Calculated properties

Calculations on Ru2Cu3Pt5Al4 [Amm2, No. 38] with rev-vdW-DF2 (remark: doubtful: it includes the strain energy of another functional's geometry) yield an energy of mixing ΔE_mix (reference states: RuCu4Al2 and RuPt4Al2, both in space group I4mm) of -118.9 meV atom⁻¹.